DFT-HSE06 run on (010) Sr4BiBr5 surface in No. 12, 9.2 Å thick film finished: CBM depth below vacuum = 2.6 eV
r2SCAN+D3(BJ)-ATM run on (110) Ti8C3N2 surface in No. 12, 5.1 Å thick film finished: electron work function = 3.4 eV
DFT-HSE06 run on KCrTe2 in No. 166 finished: highest spin moment of any atom = 3.411 μ_B
DFT-HSE06 run on SrInAlTe4, (100) film, about 12 Å thick (on the ordered crystal's own axes) finished: CBM depth below vacuum = 4.1 eV